At the SCAN level, Fe2CoNiB2 (Cm) (remark: doubtful: it includes the strain energy of another functional's geometry) shows a formation energy of -0.26 eV/atom.
At the rev-vdW-DF2 level, Li(C) (site 1 of 2) in graphite (carbon) (P63/mmc) (2.08% Li-doped) (remark: doubtful: the cell's symmetry or starting geometry may have kept it from a lower structure) shows a net spin moment of the cell of 2.998 μB and a largest spin moment on one atom of 0.397 μB.
According to DFT-PBE, the ordered FeGe0.5Si0.5(100) surface (P21) (9.1 Å thin film) has a work function of 4.40 eV.
At the DFT-PBE level, F(i)^{0} in ordered Hf0.75Ti0.25O2 (I-42m) (simulation box of 24 atoms) shows a net spin moment of the cell of 1 μB and a largest spin moment on one atom of 0.519 μB.
According to PET-OMat-S (machine-learned potential), V(Te)^{0} in a sheet of GeCrTe3 (30-atom cell, μi = μi(pure element)) has a formation energy of 1.53 eV.
According to DFT-PBEsol, Cu15Al4 (P4/mmm) has a density of states within about 0.4 eV of the Fermi level of 0.313 states/eV per atom.
At the DFT-r2SCAN level, the InAlAsSb(11-20) surface (P3m1) (6.5 Å thin film) shows a surface energy of 0.57 J/m2.
According to DFT-PBE, Sc2TaNbO8 (P2) has a theoretical band gap of 3.64 eV.